r2SCAN run on interstitial O at the asymmetric 64° grain boundary (8 -9 1 12)/(3 2 -5 -18) in hcp Ru, site ranked 1 of 159 from the most stable by a learned potential, 0.8 solute atoms per nm² (remark: not checked against measurements) finished: segregation energy from its most stable site in bulk Ru (negative if bound) = -2.79 eV